Simulation summary

| Compound | Space group | Case | Functional | Result |
|---|---|---|---|---|
| rhodium ditelluride | Pa$\bar{3}$ | (100) slab, slab: large | DFT-r2SCAN | DFT-r2SCAN adsorption energy of atomic oxygen 1.93 eV; ΔE$_{ads}$(OOH) at the r²SCAN level 3.78 eV; difference in adsorption energy (O minus OOH) at the r2SCAN level -1.85 eV |
| Fe$_{5}$B$_{6}$ | Cmmm | (131) slab | DFT-r2SCAN | DFT-r2SCAN adsorption energy of atomic oxygen -0.80 eV |
| Pd$_{3}$AuS$_{4}$ | Pmmm | (011) slab, slab: large | DFT-r2SCAN | DFT-r2SCAN adsorption energy of atomic oxygen 1.45 eV |
| MnCo2Pt3 | Cmmm | (131) surface, slab: large | DFT-r2SCAN | DFT-r2SCAN adsorption energy of atomic oxygen -0.02 eV |